Simulation summary

According to DFT-PBEsol, a sheet of tellurium(I) iodide (TeI) (both in-plane lattice constants changed by +0.75%) has a hole mass (harmonic mean over directions) of 1.036 m_e, an energy relative to the unstrained cell of 0.358 meV/atom and a mean in-plane stress, positive in tension of 0.181 N/m.